Q: What does rev-vdW-DF2 give for SiCl(CH3)2 adsorbed on the Ru (0001) facet (remark: this method missed its lab check)?
A: The formation energy ΔE_f with respect to gaseous CH4, SiH4, HCl and H2 is -2.09 eV.

Q: What does r2SCAN+rVV10//rev-vdW-DF2 give for cyclo[C(CC)CCCHCHCH](ads) on Mo(321) (remark: the same calculation in rev-vdW-DF2 missed its lab check)?
A: The formation energy referenced to gas-phase CH4 and H2 is 7.75 eV.